## Sr2InGa [P21/m]
DFT-r2SCAN results
magnetisation: 0.001 T
spin polarisation at Fermi level: -3 %

## RhRu3Si4Yb2 [P-4m2, #115]
DFT-r2SCAN results
magnetisation: 0.046 T
spin polarisation at Fermi level: -57 %